First-principles data

* distrontium silicate [I4/mmm]: PBEsol atomic volume 11.9 Å^3/atom
* Pd2AuBi4 [R-3m]: LAK density of states within about 0.2 eV of the Fermi energy 0.359 states/eV per atom